- Mg4Zn4S7Se [P3m1]: PET-OMat-S (machine-learned potential) mean atomic volume 22.1 Å³/atom
- Al5AsP3Sb [R3m]: GW (G0W0@r²SCAN) calculated Eg 1.04 eV
- Ca2LaNiSr [P4/mmm]: MS1 DOS near EF (about ±0.2 eV) 0.713 states/eV per atom
- CoCrMn2Ta2 [C2/m]: PBEsol mean atomic volume 12.7 Å³/atom
- Ag2Cl3Rb [Immm]: SevenNet-l3i5 (machine-learned potential) (remark: without LO-TO splitting) ω_max(Γ) 213 cm^-1
- H2INa [P21/m]: r²SCAN+D3(BJ) lowest zone-center optical phonon frequency (negative if imaginary) -78.46 cm^-1
- GeO8Sn3 [Cmmm]: PET-OMAD-S (machine-learned potential) average κL at 300 K 24.57 W/mK, directionally averaged lattice thermal conductivity at 300 K without isotope scattering 25.62 W/mK
- HfCu3S4 [P-43m]: HSE06 lowest zone-center optical phonon frequency (negative if imaginary) 55.48 cm^-1